Simulation summary

We ran rigid-ion Morse (force field) on the (0001) surface of geikielite (MgTiO3) (14.0 Å film) and found that its surface energy per unit area is 2.23 J m⁻².
We ran r2SCAN+rVV10 on WHfMoReSe8 (space group Pmm2, no. 25) and found that its calculated energy gap is 0.00 eV.
As measured, Mo (Im-3m) has a mean surface energy of 2.6 J/m². When a (001)-oriented bcc Mo surface (7.9 Å film) is calculated with LDA (remark: doubtful: it includes the strain energy of another functional's geometry), the surface energy per unit area is 3.80 J m⁻².
When a neutral O vacancy defect in rutile-type OsO2 (24-atom cell) is calculated with r²SCAN, the average outward relaxation of the first-neighbor shell around the defect is -0.072 Å and the maximum change in position of a host atom is 0.080 Å.
We ran MACE-MPA-0 (machine-learned potential) on LuSi2TaO8 (space group I-4m2, no. 119) and found that its volume per atom is 11.1 A^3/atom.
We ran PET-OMat-S (machine-learned potential) on a (010)-oriented CdZnO2 surface (space group Pmn2_1, no. 31) (18.3 Å film) and found that its surface energy per unit area is 1.91 J m⁻².
When Al3B5N8 (space group Cm) is calculated with r²SCAN, the mean Al–neighbor distance (4 nearest neighbors) is 1.810 Å.
When MoVS4 (space group Pmma) is calculated with PBE+D3(BJ), the volume per atom is 16.8 A^3/atom.
We ran SevenNet-0 (machine-learned potential) on a (10-10)-oriented ScHf2C3 surface (space group P-3m1, no. 164) (8.5 Å film) and found that its surface energy per unit area is 3.39 J m⁻².
We ran PBE+D3 on GeSiCSn (space group R3m, no. 160) (remark: doubtful: it includes the strain energy of another functional's geometry) and found that its E_form is 0.37 eV/atom.
We ran PBE on FePtPdNi (space group Pmmm, no. 47) (remark: doubtful: it includes the strain energy of another functional's geometry) and found that its E_form is -0.12 eV/atom.
When a two-dimensional (2D) nanosheet of tetradymite Bi2Te2S (2 layers) is calculated with r2SCAN+D3(BJ), the EA is 4.50 eV.